formula	space group	case	method	remark	result
Cr2Ru2N	P4/mmm	-	PBEsol	doubtful	lattice parameter a 3.797 angstrom; c 3.888 angstrom; crystallographic density Dx 9.485 g/cm³; mean NN distance 2.065 angstrom; mean Ru–neighbor distance (2 nearest neighbors) 2.314 angstrom
KMg3ZnAsO3	Amm2	-	PBE	-	lattice parameter a 4.297 angstrom; cell length b 6.625 angstrom; c 11.24 angstrom
BST50	Cm	Fe on the Ti site (site 1 of 2), 1 in every 6 substituted	PBEsol	-	lattice parameter a 5.530 angstrom; cell length b 5.529 angstrom; c 7.832 angstrom; ⟨d⟩ from the doped site to its 6 NNs 1.904 angstrom; relative variation of the volume per atom -2.240 %
WTiGe2	Pmm2	Ga on the Ge site (next to 6 Ge, 2 Ti and 4 W), x_Ga = 12.5%	r²SCAN	-	lattice parameter a 3.109 angstrom; cell length b 4.116 angstrom; c 4.890 angstrom; ⟨d⟩ from the doped site to its 12 NNs 2.817 angstrom; relative variation of the volume per atom -0.115 %
NiN2O6	Pa-3	Si on the N site, 1 in every 8 substituted	PBE	-	lattice parameter a 7.573 angstrom; ⟨d⟩ from the doped site to its 3 NNs 1.573 angstrom; relative variation of the volume per atom 2.958 %
ScIn3O6	R3	Sn on the In site (site 1 of 3), 1 in every 9 substituted	PBE	-	lattice parameter a 5.542 angstrom; c 14.73 angstrom; ⟨d⟩ from the doped site to its 6 NNs 2.145 angstrom; relative variation of the volume per atom 0.792 %
ordered Mg0.8Zn0.2O	C2/m	-	PBEsol	-	lattice parameter a 9.904 angstrom; cell length b 2.990 angstrom; c 7.314 angstrom; β angle of the conventional unit cell 119.5 °
SiTiN2	R-3m	Mn substituting for Ti, 1 in 7	PBE	-	lattice parameter a 2.784 angstrom; c 15.54 angstrom; ⟨d⟩ from the doped site to its 6 NNs 2.262 angstrom; relative variation of the volume per atom 0.213 %
CsKAs2F12	P-1	Si on the As site, x_Si = 25%	PBEsol	-	lattice parameter a 5.057 angstrom; cell length b 5.084 angstrom; c 10.27 angstrom; ⟨d⟩ from the doped site to its 6 NNs 1.692 angstrom; relative variation of the volume per atom -0.755 %
ScZnSi	P-6m2	Ti on the Sc site, x_Ti = 25%	PBE	-	lattice parameter a 4.149 angstrom; c 3.223 angstrom; ⟨d⟩ from the doped site to its 12 NNs 2.871 angstrom; relative variation of the volume per atom -3.093 %
GeHf3O8	P-4m2	-	PBEsol	-	lattice parameter a 6.142 angstrom; c 8.692 angstrom
BiSbSe3	-	2D form	PBEsol	-	lattice parameter a 4.045 angstrom; cell length b 7.028 angstrom; thickness excluding van der Waals radii 6.927 angstrom